DFT results

crystal, symmetry, system, functional, remark, E_surf [J/m2]
Zr₂Mn₂CGe₂, "I4/mmm, No. 139", "(100) slab, 3.8 Å film", MACE-MPA-0 (machine-learned potential), -, 1.66
SnLaSe, "I4/mmm, No. 139", "(100) slab, 8.4 Å film", LDA, doubtful: it includes the strain energy of another functional's geometry, 0.94
FeCo4, R-3m, "(0001) surface, 4.0 Å film", MEAM (force field), -, 2.12
HgK₂SeTe, "P2₁/m, No. 11", "(010) slab, 9.1 Å film", GGA-PBEsol, -, 0.28
InZnBa, "C2/m, No. 12", "(010) slab, 10.0 Å film", r²SCAN, doubtful: it includes the strain energy of another functional's geometry, 0.58
PbMgSSe, "P6̄m2, No. 187", "(112̄0) slab, 8.0 Å film", r²SCAN, -, 0.25
Ru₂LaSiAs, "I4mm, No. 107", "(100) slab, 10.5 Å film", PET-OMAD-S (machine-learned potential), -, 1.78
tetragonal germanium oxide, -, "(100) slab, 8.9 Å film", r²SCAN, -, 1.23
InGa4PAs4, Imm2, "(010) surface, 4.0 Å film", PET-MAD-S 1.6 (machine-learned potential), -, 0.54
TaHf₂Si₂, "P4/mbm, No. 127", "(100) slab, 16.9 Å film", PET-OMat-S (machine-learned potential), -, 2.51
Y2Rh2Zn, Immm, "(010) surface, 5.8 Å film", HSE, doubtful: it includes the strain energy of another functional's geometry, 1.42
NiHfSi₂, "P4/nmm, No. 129", "(100) slab, 14.6 Å film", GGA-PBEsol, -, 2.18
RhCo2Ni2Al5, P4/mmm, "(110) surface, 4.0 Å film", GGA-PBEsol, -, 2.19
Ni₅Pd₂Co, "Immm, No. 71", "(001) slab, 22.5 Å film", EAM (force field), -, 2.24
B₄CO₄, "I4̄, No. 82", "(110) slab, 12.1 Å film", r²SCAN+D4, -, 1.41
LaPb, I41/amd, "(001) surface, 22.1 Å film", GGA-PBEsol, -, 0.60
tellurium (Te), "P3₁21, No. 152", "(0001) slab, 4.0 Å film", GGA-PBEsol, -, 0.61
titanium monosilicide (TiSi), "Cmmm, No. 65", "(010) slab, 6.2 Å film", r²SCAN, -, 1.15
americium oxychloride (AmOCl), "P4/nmm, No. 129", "(100) slab, 5.9 Å film", r²SCAN, doubtful: it includes the strain energy of another functional's geometry, 0.87
Ni₂RuW₂Si₄, "P3m1, No. 156", "(112̄0) slab, 5.9 Å film", HSE, doubtful: it includes the strain energy of another functional's geometry, 2.04
AlRhIrMg, "F4̄3m, No. 216", "(110) slab, 10.7 Å film", vdW-DF2, -, 1.56
Al₂ZnAu₂La, "P3̄m1, No. 164", "(112̄0) slab, 8.8 Å film", SevenNet-l3i5 (machine-learned potential), -, 0.82
BaCaBiBr, R-3m, "(10-11) surface, 4.5 Å film", HISS, doubtful: it includes the strain energy of another functional's geometry, 0.37
Mg₂BaAs₂, "I4/mmm, No. 139", "(100) slab, 4.3 Å film", r²SCAN, -, 0.63